Computed values

At the TASK level, a Si vacancy near the interface of SiO2 on the polar faces of 4H-SiC (0.7 Å into the 4H-SiC from interface 1, the Si face, (0001), of 4H-SiC against SiO2, at a site bonded to 3 C + 1 O) (remark: one site in one model; a metastable level in HSE06; the defect moves or rebonds away from this site; includes a wider rearrangement of the stack; its rebonding leaves an atom further out short of a bond; a broken-symmetry spin state; the same calculation in HSE06 missed its lab check) shows a defect level (0/-1) above E_V of 4H-SiC of 1.40 eV.